Calculated properties

Formula; Case; Functional; Remark; Result
isolated slab with 5 metal-atom layers built from bulk P21/c Hf0.5Zr0.5O2 in the (-111) orientation; interleaved Hf and Zr planes, top and bottom surfaces each with 1 H2O adsorbed per 44 Å² cell; r²SCAN+rVV10; "not checked against measurements; sensitive to the arrangement of H"; "interplanar spacing of cation planes 1 and 2, indexed from the surface with the higher vacuum energy level 3.159 Å; interplanar spacing of cation planes 2 and 3, indexed from the surface with the higher vacuum energy level 3.162 Å; interplanar spacing of cation planes 3 and 4, indexed from the surface with the higher vacuum energy level 3.161 Å; interplanar spacing of cation planes 4 and 5, indexed from the surface with the higher vacuum energy level 3.156 Å"
isolated slab with 3 metal-atom layers built from bulk P21/c ZrO2 in the (-111) orientation; nothing adsorbed on either face; r²SCAN+rVV10; not checked against measurements; cation interlayer distance d_1,2, counted from the surface and averaged over the two sides of the slab 3.178 Å
a free-standing (001) film of 8 cation layers cut from polar orthorhombic (Pca21) HfO2; polar axis c, 1×2 cell, with 1 × (O²⁻ added on the positive face and O²⁻ taken off on the negative face) per 52 Å² cell; r²SCAN+rVV10; not checked against measurements; "cation sublattice layer spacing L1–L2 (L1 at the positive face of the polarization P) 2.552 Å; cation sublattice layer spacing L2–L3 (L1 at the positive face of the polarization P) 2.484 Å; cation sublattice layer spacing L3–L4 (L1 at the positive face of the polarization P) 2.492 Å; cation sublattice layer spacing L4–L5 (L1 at the positive face of the polarization P) 2.515 Å; cation sublattice layer spacing L5–L6 (L1 at the positive face of the polarization P) 2.513 Å; cation sublattice layer spacing L6–L7 (L1 at the positive face of the polarization P) 2.531 Å"